Calculated properties

compound, case, theory, remark, pre-exponential factor including the ZPE term at 900 °C (log10 of the value in s⁻¹)
low-density amorphous SiO₂ network, "reaction Si-O + NH3 → Si-NH2 + H-O of one molecule with one Si-O bond, at one 1.63 Å bond picked for a low transition state and for a low product, with the attacked Si bonded to 4 O, and the leaving O to 2 Si at an angle of 160° to the bond", transition-state theory on r²SCAN+rVV10, not checked against measurements; the glass is a bond-switching model; no tunnelling or back reaction, 13.1